Sr<sub>3</sub>Sc<sub>2</sub>Bi<sub>4</sub> (space group #12) / r2SCAN+rVV10 / DOS(E<sub>F</sub>) (with SOC) 0.49 per eV per atom
Ba<sub>6</sub>RhPd<sub>2</sub>Pt (space group #146) / r2SCAN / DOS(E<sub>F</sub>) (with SOC) 0.61 per eV per atom
Sc<sub>3</sub>Pt<sub>2</sub> (space group #164) / r2SCAN / DOS(E<sub>F</sub>) (with SOC) 0.50 per eV per atom / binding energy per atom relative to free atoms (SOC included) 5.62 eV atom⁻¹
Zr<sub>2</sub>CuAuIn<sub>2</sub> (space group #6) / r2SCAN / DOS(E<sub>F</sub>) (with SOC) 0.03 per eV per atom
Ba2Pd4In3Bi (space group P-4m2) / r2SCAN / DOS(E<sub>F</sub>) (with SOC) 0.44 per eV per atom
HfRh<sub>3</sub>B (space group #221) / r2SCAN / DOS(E<sub>F</sub>) (with SOC) 0.009 per eV per atom / binding energy per atom relative to free atoms (SOC included) 6.41 eV atom⁻¹
Hf3ZrN (space group Pm-3m) / r2SCAN / DOS(E<sub>F</sub>) (with SOC) 0.81 per eV per atom / binding energy per atom relative to free atoms (SOC included) 6.45 eV atom⁻¹
VPt<sub>3</sub> (space group #59) / r2SCAN / DOS(E<sub>F</sub>) (with SOC) 0.79 per eV per atom / binding energy per atom relative to free atoms (SOC included) 5.51 eV atom⁻¹
Hf<sub>2</sub>Pd<sub>3</sub> (space group #63) / r2SCAN / DOS(E<sub>F</sub>) (with SOC) 0.45 per eV per atom
AcCu<sub>2</sub>GeSi (space group #107) / r2SCAN / DOS(E<sub>F</sub>) (with SOC) 0.29 per eV per atom
LaAuIn (space group #44) / r2SCAN / DOS(E<sub>F</sub>) (with SOC) 0.43 per eV per atom
Ta<sub>2</sub>NbW<sub>2</sub>Mo<sub>4</sub> (space group #12) / r2SCAN / DOS(E<sub>F</sub>) (with SOC) 0.41 per eV per atom
Eu<sub>5</sub>Pt<sub>2</sub> (space group #15) / r2SCAN / DOS(E<sub>F</sub>) (with SOC) 0.92 per eV per atom
Ce2Pt7Si4 (space group Pnma) / r2SCAN / DOS(E<sub>F</sub>) (with SOC) 0.56 per eV per atom
Sr<sub>2</sub>Au<sub>4</sub>Zn<sub>3</sub>Sn (space group #115) / r2SCAN / DOS(E<sub>F</sub>) (with SOC) 0.34 per eV per atom
Hf<sub>3</sub>NbAl<sub>2</sub>C<sub>2</sub> (space group #156) / r2SCAN / DOS(E<sub>F</sub>) (with SOC) 0.30 per eV per atom / binding energy per atom relative to free atoms (SOC included) 6.58 eV atom⁻¹
Ti<sub>3</sub>Nb<sub>3</sub>Pt<sub>2</sub> (space group #155) / r2SCAN / DOS(E<sub>F</sub>) (with SOC) 0.54 per eV per atom / binding energy per atom relative to free atoms (SOC included) 6.05 eV atom⁻¹
BaSn<sub>2</sub> (space group #141) / r2SCAN / DOS(E<sub>F</sub>) (with SOC) 0.46 per eV per atom
IrPt2 (space group I4/mmm) / r2SCAN / DOS(E<sub>F</sub>) (with SOC) 1.61 per eV per atom / binding energy per atom relative to free atoms (SOC included) 5.48 eV atom⁻¹
Fe<sub>3</sub>AuO (space group #63) / r2SCAN / DOS(E<sub>F</sub>) (with SOC) 0.35 per eV per atom
Ta<sub>2</sub>Nb<sub>3</sub>Mo<sub>3</sub> (space group #71) / r2SCAN / DOS(E<sub>F</sub>) (with SOC) 0.75 per eV per atom
PtGa<sub>2</sub>Al (space group #63) / r2SCAN / DOS(E<sub>F</sub>) (with SOC) 0.26 per eV per atom
Ba<sub>3</sub>Rh<sub>2</sub>Hg<sub>2</sub> (space group #12) / r2SCAN / DOS(E<sub>F</sub>) (with SOC) 0.74 per eV per atom
TaTe<sub>2</sub> (space group #42) / r2SCAN+rVV10 / DOS(E<sub>F</sub>) (with SOC) 0.30 per eV per atom
Sr<sub>2</sub>HfZrP<sub>4</sub> (space group #10) / r2SCAN / DOS(E<sub>F</sub>) (with SOC) 0.10 per eV per atom
Hf3RuCu2 (space group P4/mmm) / r2SCAN / DOS(E<sub>F</sub>) (with SOC) 0.61 per eV per atom / binding energy per atom relative to free atoms (SOC included) 5.68 eV atom⁻¹
Hf<sub>2</sub>Pt<sub>9</sub>Al (space group #123) / r2SCAN / DOS(E<sub>F</sub>) (with SOC) 0.35 per eV per atom / binding energy per atom relative to free atoms (SOC included) 6.15 eV atom⁻¹
TaNbVRh (space group #99) / r2SCAN / DOS(E<sub>F</sub>) (with SOC) 0.71 per eV per atom / binding energy per atom relative to free atoms (SOC included) 6.24 eV atom⁻¹
ScSn (space group #62) / r2SCAN / DOS(E<sub>F</sub>) (with SOC) 0.50 per eV per atom
Sr<sub>2</sub>AuGe<sub>2</sub> (space group #12) / r2SCAN / DOS(E<sub>F</sub>) (with SOC) 0.42 per eV per atom
Rb<sub>4</sub>HgPu<sub>3</sub>S<sub>8</sub> (space group #166) / r2SCAN+rVV10 / DOS(E<sub>F</sub>) (with SOC) 0.74 per eV per atom
HfMn<sub>4</sub>Pt<sub>15</sub> (space group #123) / r2SCAN / DOS(E<sub>F</sub>) (with SOC) 0.73 per eV per atom / binding energy per atom relative to free atoms (SOC included) 5.43 eV atom⁻¹